| crystal | symmetry | functional | result |
|---|---|---|---|
| WTi | Fd-3m | r2SCAN | spin polarisation of the current, negative for the minority spin 18 %; lowest plasma frequency of any direction 6.49 eV; highest plasma frequency of any direction 6.49 eV; resistivity times mean free path 5.6 10⁻¹⁶ Ω m²; resistivity times mean free path, along the best axis 5.6 10⁻¹⁶ Ω m²; resistivity times mean free path, along the worst axis 5.6 10⁻¹⁶ Ω m² |
| Ta3HfC4 | Pm-3m | r2SCAN | spin polarisation of the current, negative for the minority spin 0.00 %; lowest plasma frequency of any direction 7.35 eV; highest plasma frequency of any direction 7.35 eV; resistivity times mean free path 8.5 10⁻¹⁶ Ω m²; resistivity times mean free path, along the best axis 8.5 10⁻¹⁶ Ω m²; resistivity times mean free path, along the worst axis 8.5 10⁻¹⁶ Ω m² |
| OsWTa2 | Fm-3m | r2SCAN | spin polarisation of the current, negative for the minority spin 0.00 %; lowest plasma frequency of any direction 3.75 eV; highest plasma frequency of any direction 3.75 eV; resistivity times mean free path 23.7 10⁻¹⁶ Ω m²; resistivity times mean free path, along the best axis 23.7 10⁻¹⁶ Ω m²; resistivity times mean free path, along the worst axis 23.7 10⁻¹⁶ Ω m² |
| Ga4Ni3 | Ia-3d | r2SCAN | spin polarisation of the current, negative for the minority spin 0.00 %; lowest plasma frequency of any direction 3.22 eV; highest plasma frequency of any direction 3.22 eV; resistivity times mean free path 21.1 10⁻¹⁶ Ω m²; resistivity times mean free path, along the best axis 21.1 10⁻¹⁶ Ω m²; resistivity times mean free path, along the worst axis 21.1 10⁻¹⁶ Ω m² |
| AlIn4Cd3 | I4/mmm | r2SCAN+rVV10 | spin polarisation of the current, negative for the minority spin 0.00 %; root-mean-square Fermi velocity 14.34 10⁵ m/s; lowest plasma frequency of any direction 9.26 eV; resistivity times mean free path 8.3 10⁻¹⁶ Ω m²; resistivity times mean free path, along the best axis 8.1 10⁻¹⁶ Ω m²; resistivity times mean free path, along the worst axis 8.8 10⁻¹⁶ Ω m² |
| GaY | Cmcm | r2SCAN | spin polarisation of the current, negative for the minority spin 38 %; lowest plasma frequency of any direction 2.63 eV; highest plasma frequency of any direction 3.82 eV; resistivity times mean free path 20.9 10⁻¹⁶ Ω m²; resistivity times mean free path, along the best axis 15.1 10⁻¹⁶ Ω m²; resistivity times mean free path, along the worst axis 31.3 10⁻¹⁶ Ω m² |
| Ag2LiSb | I4/mmm | r2SCAN | spin polarisation of the current, negative for the minority spin 0.00 %; lowest plasma frequency of any direction 3.66 eV; highest plasma frequency of any direction 4.57 eV; resistivity times mean free path 24.5 10⁻¹⁶ Ω m²; resistivity times mean free path, along the best axis 18.9 10⁻¹⁶ Ω m²; resistivity times mean free path, along the worst axis 28.8 10⁻¹⁶ Ω m² |
| MgInS2 | Fd-3m | r2SCAN | spin polarisation of the current, negative for the minority spin 0.00 %; lowest plasma frequency of any direction 3.60 eV; highest plasma frequency of any direction 3.60 eV; resistivity times mean free path 20.8 10⁻¹⁶ Ω m²; resistivity times mean free path, along the best axis 20.8 10⁻¹⁶ Ω m²; resistivity times mean free path, along the worst axis 20.8 10⁻¹⁶ Ω m² |
| Sn3PdTc2Pa3 | P-62m | r2SCAN | spin polarisation of the current, negative for the minority spin 0.00 %; lowest plasma frequency of any direction 1.92 eV; highest plasma frequency of any direction 2.11 eV; resistivity times mean free path 26.9 10⁻¹⁶ Ω m²; resistivity times mean free path, along the best axis 25.7 10⁻¹⁶ Ω m²; resistivity times mean free path, along the worst axis 29.7 10⁻¹⁶ Ω m² |
| AuAg2Ge | Pmm2 | r2SCAN | spin polarisation of the current, negative for the minority spin 0.00 %; lowest plasma frequency of any direction 6.05 eV; highest plasma frequency of any direction 7.60 eV; resistivity times mean free path 11.7 10⁻¹⁶ Ω m²; resistivity times mean free path, along the best axis 10.4 10⁻¹⁶ Ω m²; resistivity times mean free path, along the worst axis 14.4 10⁻¹⁶ Ω m² |
| NbS2 | C2/m | r2SCAN+rVV10 | spin polarisation of the current, negative for the minority spin 0.00 %; root-mean-square Fermi velocity 3.06 10⁵ m/s; lowest plasma frequency of any direction 1.15 eV; resistivity times mean free path 30.2 10⁻¹⁶ Ω m²; resistivity times mean free path, along the best axis 15.6 10⁻¹⁶ Ω m²; resistivity times mean free path, along the worst axis 93.2 10⁻¹⁶ Ω m² |
| Y2SbTe4 | Cmcm | r2SCAN | spin polarisation of the current, negative for the minority spin 0.00 %; lowest plasma frequency of any direction 0.63 eV; highest plasma frequency of any direction 6.10 eV; resistivity times mean free path 25.9 10⁻¹⁶ Ω m²; resistivity times mean free path, along the best axis 17.2 10⁻¹⁶ Ω m²; resistivity times mean free path, along the worst axis 841.6 10⁻¹⁶ Ω m² |
| Au2In3Ga | P-4m2 | r2SCAN | spin polarisation of the current, negative for the minority spin 0.00 %; lowest plasma frequency of any direction 7.19 eV; highest plasma frequency of any direction 7.24 eV; resistivity times mean free path 12.2 10⁻¹⁶ Ω m²; resistivity times mean free path, along the best axis 12.1 10⁻¹⁶ Ω m²; resistivity times mean free path, along the worst axis 12.7 10⁻¹⁶ Ω m² |
| TiY2N3 | P63/mmc | r2SCAN | spin polarisation of the current, negative for the minority spin 0.00 %; lowest plasma frequency of any direction 1.03 eV; highest plasma frequency of any direction 4.27 eV; resistivity times mean free path 19.7 10⁻¹⁶ Ω m²; resistivity times mean free path, along the best axis 13.6 10⁻¹⁶ Ω m²; resistivity times mean free path, along the worst axis 212.4 10⁻¹⁶ Ω m² |
| In3SbTe2 | Immm | r2SCAN | spin polarisation of the current, negative for the minority spin 0.00 %; lowest plasma frequency of any direction 5.26 eV; highest plasma frequency of any direction 6.17 eV; resistivity times mean free path 17.9 10⁻¹⁶ Ω m²; resistivity times mean free path, along the best axis 15.0 10⁻¹⁶ Ω m²; resistivity times mean free path, along the worst axis 20.7 10⁻¹⁶ Ω m² |
| KBaNb2O5F | P4/mmm | r2SCAN | spin polarisation of the current, negative for the minority spin 0.00 %; lowest plasma frequency of any direction 0.89 eV; highest plasma frequency of any direction 4.76 eV; resistivity times mean free path 20.8 10⁻¹⁶ Ω m²; resistivity times mean free path, along the best axis 14.1 10⁻¹⁶ Ω m²; resistivity times mean free path, along the worst axis 386.5 10⁻¹⁶ Ω m² |